Calculated properties

Compound, Space group, Case, Theory, Energy relative to the unstrained structure [meV atom⁻¹], ⟨σ∥⟩ (tension positive) [GPa]
NiAs-type MgSe, P63/mmc, -0.75% biaxial strain in the (0001) plane, DFT (r2SCAN), 1.200, -1.228